First-principles data

With rev-vdW-DF2, we obtain for SiH2Cl2 adsorbed on bare W(110) (coverage 0.88 per nm², intact) (remark: at best metastable, as a reacted form is lower in r2SCAN+rVV10) a d<sub>min</sub>(Si_ads-W_surf) of 2.51 angstrom.